rev-vdW-DF2 predicts that adsorbed AlCl on the (0001) surface of ruthenium (1.02 nm² cell) (remark: not checked against measurements) has a mean adsorption energy per adsorbate at 1.0 per nm² (negative values mean binding) of -3.06 eV, a mean adsorption energy per adsorbate at 7.9 per nm² (negative values mean binding) of -3.42 eV and a mean adsorption energy per adsorbate at 8.8 per nm² (negative values mean binding) of -3.27 eV.
r2SCAN+rVV10//rev-vdW-DF2 gives an adlayer of NH3 on Si-terminated HfSi(210) (axes b < c < a) (1.07 nm² cell) (remark: not checked against measurements) a mean adsorption energy per adsorbate at 0.9 per nm² (negative values mean binding) of -1.43 eV, a mean adsorption energy per adsorbate at 1.9 per nm² (negative values mean binding) of -1.36 eV, a mean adsorption energy per adsorbate at 2.8 per nm² (negative values mean binding) of -1.29 eV, a mean adsorption energy per adsorbate at 3.7 per nm² (negative values mean binding) of -1.23 eV, a mean adsorption energy per adsorbate at 4.7 per nm² (negative values mean binding) of -1.06 eV and a mean adsorption energy per adsorbate at 5.6 per nm² (negative values mean binding) of -0.94 eV.
r2SCAN+rVV10//rev-vdW-DF2 gives the (110) surface of molybdenum covered with adsorbed ethylbenzene (1.12 nm² cell, PhEt: ethylbenzene) (remark: not checked against measurements; a forced packing, past saturation) a mean adsorption energy per adsorbate at 3.6 per nm² (negative values mean binding) of -1.37 eV.
RPBE//rev-vdW-DF2 predicts that adsorbed NH₃ on the (211) surface of rhodium (1.07 nm² cell) (remark: at best metastable in rev-vdW-DF2) has a mean adsorption energy per adsorbate at 8.4 per nm² (negative values mean binding) of -0.05 eV and a mean adsorption energy per adsorbate at 9.4 per nm² (negative values mean binding) of 0.07 eV.
r2SCAN+rVV10//rev-vdW-DF2 predicts that CO-covered Al/Co-terminated CoAl(110) (0.91 nm² cell) (remark: not checked against measurements; the slab's lower magnetic state isn't used) has a mean adsorption energy per adsorbate at 1.1 per nm² (negative values mean binding) of -2.53 eV, a mean adsorption energy per adsorbate at 6.6 per nm² (negative values mean binding) of -2.46 eV, a mean adsorption energy per adsorbate at 8.8 per nm² (negative values mean binding) of -2.34 eV, a mean adsorption energy per adsorbate at 9.9 per nm² (negative values mean binding) of -2.12 eV, a mean adsorption energy per adsorbate at 11.0 per nm² (negative values mean binding) of -1.94 eV and a mean adsorption energy per adsorbate at 13.2 per nm² (negative values mean binding) of -1.65 eV.
optB88-vdW//rev-vdW-DF2 gives an adlayer of tmeda on Ni/Si-terminated NiSi(111) (1.54 nm² cell, tmeda: tetramethylethylenediamine) (remark: not checked against measurements) a mean adsorption energy per adsorbate at 0.6 per nm² (negative values mean binding) of -1.85 eV, a mean adsorption energy per adsorbate at 1.3 per nm² (negative values mean binding) of -1.66 eV, a mean adsorption energy per adsorbate at 1.9 per nm² (negative values mean binding) of -1.46 eV and a mean adsorption energy per adsorbate at 2.6 per nm² (negative values mean binding) of -1.39 eV.
rev-vdW-DF2 predicts that adsorbed NO on the (211) surface of iridium (1.09 nm² cell) has a mean adsorption energy per adsorbate at 0.9 per nm² (negative values mean binding) of -2.93 eV, a mean adsorption energy per adsorbate at 3.7 per nm² (negative values mean binding) of -2.88 eV, a mean adsorption energy per adsorbate at 5.5 per nm² (negative values mean binding) of -2.68 eV, a mean adsorption energy per adsorbate at 7.3 per nm² (negative values mean binding) of -2.50 eV, a mean adsorption energy per adsorbate at 9.1 per nm² (negative values mean binding) of -2.41 eV and a mean adsorption energy per adsorbate at 11.0 per nm² (negative values mean binding) of -2.30 eV.
rev-vdW-DF2 gives CH₃-covered Al/Ni-terminated NiAl(110) (0.94 nm² cell) (remark: not checked against measurements; lies above a mixture of thinner and denser layers in rev-vdW-DF2) a mean adsorption energy per adsorbate at 3.2 per nm² (negative values mean binding) of -1.71 eV, a mean adsorption energy per adsorbate at 5.3 per nm² (negative values mean binding) of -1.72 eV and a mean adsorption energy per adsorbate at 6.4 per nm² (negative values mean binding) of -1.73 eV.
RPBE//rev-vdW-DF2 predicts that NH₃/PtSi(011), Si-terminated (axes b < a < c) (1.58 nm² cell) (remark: not checked against measurements) has a mean adsorption energy per adsorbate at 0.6 per nm² (negative values mean binding) of -0.78 eV, a mean adsorption energy per adsorbate at 2.5 per nm² (negative values mean binding) of -0.55 eV, a mean adsorption energy per adsorbate at 3.8 per nm² (negative values mean binding) of -0.31 eV and a mean adsorption energy per adsorbate at 5.1 per nm² (negative values mean binding) of -0.14 eV.
r2SCAN+rVV10//rev-vdW-DF2 gives a layer of adsorbed CH₃ on silicon-terminated CoSi₂ (111) (1.12 nm² cell) (remark: not checked against measurements; lies above a mixture of thinner and denser layers in rev-vdW-DF2) a mean adsorption energy per adsorbate at 3.6 per nm² (negative values mean binding) of -2.34 eV.
rev-vdW-DF2 gives an adlayer of NH3 on Ni-terminated δ-Ni2Si(100) (axes b < a < c) (1.05 nm² cell) (remark: not checked against measurements) a mean adsorption energy per adsorbate at 6.7 per nm² (negative values mean binding) of -0.66 eV.
rev-vdW-DF2 predicts that CH₃ adsorbed on Si-terminated tetragonal MoSi₂(112) (1.24 nm² cell) (remark: not checked against measurements; the surface itself rearranges) has a mean adsorption energy per adsorbate at 6.5 per nm² (negative values mean binding) of -2.42 eV, a mean adsorption energy per adsorbate at 8.1 per nm² (negative values mean binding) of -2.24 eV, a mean adsorption energy per adsorbate at 9.7 per nm² (negative values mean binding) of -2.06 eV, a mean adsorption energy per adsorbate at 10.5 per nm² (negative values mean binding) of -1.95 eV and a mean adsorption energy per adsorbate at 12.9 per nm² (negative values mean binding) of -1.46 eV.